Simulation summary

Q: What does RPBE//r2SCAN+rVV10 give for the reaction 1/2 H2(g) → H(surface) on initially bare Si(100), with buckled dimers (p(2×2)), after adsorbing 5.1 H per nm² (1.18 nm² cell) (remark: r2SCAN+rVV10 missed its lab check on metals)?
A: The avg. reaction energy, zero to current coverage is -0.87 eV and the average reaction energy from 3.4 per nm² to this coverage is -0.88 eV.

Q: What does r2SCAN+rVV10 give for the reaction Cl(g) → Cl(surface) on initially bare Al(110), after adsorbing 2.2 Cl per nm² (0.90 nm² cell) (remark: this method missed its lab check)?
A: The avg. reaction energy, zero to current coverage is -3.86 eV.